Computed values

With r2SCAN, we obtain for TiSiCSn (Pmn2₁, no. 31) a DOS within ~0.2 eV of EF of 0.530 states/eV per atom.

Calculations on NaIn₃ (Pm-3m, no. 221) with rSCAN (remark: doubtful: the k-mesh, or the interpolation on it, may be too coarse) yield a DOS within ~0.2 eV of EF of 0.485 states/eV per atom.